Computed values

We ran r²SCAN with semicore states on an O atom (bonded to 2 In and 1 Ga at 1.82 to 2.15 Å) in amorphous InGaZnO4 of low density (5.24 g/cm³) (defect-free, quenched sample 4) (remark: such values missed their lab check; a learned potential made the glass) and found that its ¹⁷O C_Q is 5.15 MHz.